DFT results

Si on Al's site near the interface of amorphous Al2O3 on amorphous InGaZn4O7, 5.2 Å into the amorphous Al2O3 from interface 1, at a site bonded to 4 O; DFT-r2SCAN (remark: one site in one model; shallow levels aren't counted); stable charge across the gap of amorphous InGaZn4O7: 1 e
interstitial C near the interface of amorphous HfO2 on amorphous InGaZn4O7, 6.0 Å into the amorphous InGaZn4O7 from interface 2, bonded to 3 O at charge +4; HISS (remark: one site in one model; shallow levels aren't counted; includes a wider rearrangement of the stack); stable charge across the gap of amorphous InGaZn4O7: 4 e